Formula, Case, Functional, Remark, Result
hydrogenated amorphous SiCN with 21 atomic percent hydrogen (simulated as Si46N32C26H28), "one H2O molecule, at rest in the deepest energy well of a single cell, centered 2.02 Å from the closest atom of the undisturbed matrix, with a closest H–H contact of 1.67 Å", r2SCAN+rVV10, "the glass is a bond-switching model; bonds of the glass change; for the intact gas, which may also react with the glass", net charge of the molecule from Bader analysis -0.09 e; bond length (maximum over the molecule's bonds) 1.029 Å; largest shift in position of a host atom 0.56 Å; glass deformation energy E_def 0.59 eV; deformation energy E_def remaining after guest removal 0.05 eV
organosilicate glass (SiCOH) with two methyl groups to three Si (modelled as Si27C18O45H54), "one Cl2 molecule, at one cell's lowest site, centred 1.96 Å from the nearest atom of the undisturbed glass, closest contact Cl to H 2.74 Å, at rest", r2SCAN+rVV10, "the glass is a bond-switching model; for the intact gas, which may also react with the glass", net charge of the molecule from Bader analysis -0.02 e; length of the intramolecular bond (r_intra) 1.993 Å; largest shift in position of a host atom 0.91 Å; glass deformation energy E_def 0.16 eV
"hydrogenated amorphous silicon, with 10% H (modelled as H12Si108)", "one HF molecule, at one cell's lowest site, centred 2.22 Å from the nearest atom of the undisturbed glass, closest contact H to H 1.47 Å, at rest", r2SCAN+rVV10, "a learned potential made the glass; for the intact gas, which may also react with the glass", net charge of the molecule from Bader analysis -0.08 e; length of the intramolecular bond (r_intra) 0.950 Å; largest shift in position of a host atom 0.16 Å; glass deformation energy E_def 0.03 eV
amorphous SiO2 network averaging 1/6 OH group per Si atom (model stoichiometry Si36O75H6), "one CO molecule, most stable site in a single supercell, center 3.27 Å from the nearest unperturbed host atom, shortest guest–host distance d(C–O) = 3.13 Å, static", r2SCAN+rVV10, the glass is a bond-switching model, net charge of the molecule from Bader analysis 0.00 e; length of the intramolecular bond (r_intra) 1.136 Å; largest shift in position of a host atom 0.05 Å; glass deformation energy E_def 0.00 eV
amorphous SiOCN network in which 11% of the atoms are hydrogen (simulation cell Si40O40N18C10H14), "one CO2 molecule, most stable site in a single supercell, center 2.93 Å from the nearest unperturbed host atom, shortest guest–host distance d(O–H) = 2.40 Å, static", r2SCAN+rVV10, "the glass is a bond-switching model; for the intact gas, which may also react with the glass", net charge of the molecule from Bader analysis -0.02 e; bond length (maximum over the molecule's bonds) 1.171 Å; largest shift in position of a host atom 0.07 Å; glass deformation energy E_def 0.01 eV
"hydrogenated amorphous silicon carbide (a-SiC:H, 42 at.% H, Si40C44H60 cell)", "one CO2 molecule, single-cell bottleneck, center-to-nearest-atom distance 1.48 Å in the pristine glass, closest approach 2.00 Å between C and H, evaluated at the transition state", r2SCAN+rVV10, "the glass is a bond-switching model; for the intact gas, which may also react with the glass", net charge of the molecule from Bader analysis -0.08 e; bond length (maximum over the molecule's bonds) 1.169 Å; largest shift in position of a host atom 0.99 Å; glass deformation energy E_def 0.44 eV
a-SiO2 after densification, "one N2 molecule, most stable site in a single supercell, center 2.97 Å from the nearest unperturbed host atom, shortest guest–host distance d(N–O) = 2.97 Å, static", r2SCAN+rVV10, the glass is a bond-switching model, net charge of the molecule from Bader analysis -0.01 e; length of the intramolecular bond (r_intra) 1.111 Å; largest shift in position of a host atom 0.08 Å; glass deformation energy E_def 0.01 eV
Si44N62H26 supercell representing amorphous SiN:H with 20 at% H, "one N2 molecule, at one cell's bottleneck, in a ring of 6 Si and 6 N atoms, centred 1.52 Å from the nearest atom of the undisturbed glass, closest contact N to H 2.03 Å, at the transition state", r2SCAN+rVV10, "the glass is a bond-switching model; for the intact gas, which may also react with the glass", net charge of the molecule from Bader analysis -0.16 e; length of the intramolecular bond (r_intra) 1.117 Å; largest shift in position of a host atom 2.72 Å; glass deformation energy E_def 1.25 eV
hydrogenated amorphous silicon carbonitride (SiCN:H) with 39% H (modelled as Si36N22C28H54), "one HCl molecule, at one cell's bottleneck, centred 0.98 Å from the nearest atom of the undisturbed glass, closest contact H to H 2.05 Å, at the transition state", r2SCAN+rVV10, "the glass is a bond-switching model; for the intact gas, which may also react with the glass; the gas reacts beyond the saddle", net charge of the molecule from Bader analysis -0.05 e; length of the intramolecular bond (r_intra) 1.278 Å; largest shift in position of a host atom 2.26 Å; glass deformation energy E_def 1.08 eV
"phosphosilicate glass (P/Si molar ratio 0.125, simulated as Si32P4O74)", "one Cl2 molecule, single-cell bottleneck, center-to-nearest-atom distance 1.71 Å in the pristine glass, closest approach 2.73 Å between Cl and O, evaluated at the transition state", r2SCAN+rVV10, the glass is a bond-switching model; the gas only turns or shifts at the saddle, net charge of the molecule from Bader analysis -0.01 e; length of the intramolecular bond (r_intra) 1.969 Å; largest shift in position of a host atom 1.26 Å; glass deformation energy E_def 1.25 eV
"borophosphosilicate glass (Si28B6P4O75, B:P:Si = 3:2:14)", "one CH4 molecule, most stable site in a single supercell, center 2.93 Å from the nearest unperturbed host atom, shortest guest–host distance d(H–O) = 2.55 Å, static", r2SCAN+rVV10, the glass is a bond-switching model, net charge of the molecule from Bader analysis 0.00 e; bond length (maximum over the molecule's bonds) 1.093 Å; largest shift in position of a host atom 0.11 Å; glass deformation energy E_def 0.01 eV
Si4O5N2 (amorphous), "one HCl molecule, most stable site in a single supercell, center 2.81 Å from the nearest unperturbed host atom, shortest guest–host distance d(H–O) = 1.69 Å, static", r2SCAN+rVV10, "a learned potential made the glass; for the intact gas, which may also react with the glass", net charge of the molecule from Bader analysis -0.01 e; length of the intramolecular bond (r_intra) 1.303 Å; largest shift in position of a host atom 0.12 Å; glass deformation energy E_def 0.09 eV
FSG (SiOF) with 7 at.% F (modeled as Si36F8O68), "one Cl2 molecule, most stable site in a single supercell, center 2.72 Å from the nearest unperturbed host atom, shortest guest–host distance d(Cl–O) = 2.97 Å, static", r2SCAN+rVV10, the glass is a bond-switching model, net charge of the molecule from Bader analysis 0.01 e; length of the intramolecular bond (r_intra) 1.983 Å; largest shift in position of a host atom 0.30 Å; glass deformation energy E_def 0.04 eV
amorphous organosilicate dielectric (SiCOH) with a CH2 bridge fraction of 0.25 (model composition Si32C16O48H32), "one HCl molecule, most stable site in a single supercell, center 2.61 Å from the nearest unperturbed host atom, shortest guest–host distance d(H–O) = 2.00 Å, static", r2SCAN+rVV10, the glass is a bond-switching model, net charge of the molecule from Bader analysis -0.01 e; length of the intramolecular bond (r_intra) 1.299 Å; largest shift in position of a host atom 0.26 Å; glass deformation energy E_def 0.04 eV
OSG (SiCOH) with one methyl group per three Si atoms (modeled as Si30C10O55H30), "one CO2 molecule, most stable site in a single supercell, center 2.32 Å from the nearest unperturbed host atom, shortest guest–host distance d(O–H) = 2.48 Å, static", r2SCAN+rVV10, the glass is a bond-switching model, net charge of the molecule from Bader analysis -0.03 e; bond length (maximum over the molecule's bonds) 1.169 Å; largest shift in position of a host atom 0.40 Å; glass deformation energy E_def 0.04 eV
TiO2 (amorphous), "one H2O molecule, most stable site in a single supercell, center 2.31 Å from the nearest unperturbed host atom, shortest guest–host distance d(H–O) = 1.58 Å, static", r2SCAN+rVV10, "a learned potential made the glass; for the intact gas, which may also react with the glass", net charge of the molecule from Bader analysis 0.03 e; bond length (maximum over the molecule's bonds) 1.002 Å; largest shift in position of a host atom 0.27 Å; glass deformation energy E_def 0.71 eV